Calculated properties

double perovskite Ca₂ScSbO₆, substitutional bismuth impurity at the antimony site, site fraction 1/4 / HSE06 (remark: doubtful: it includes the strain energy of another functional's geometry) / substitution energy: 3.05 eV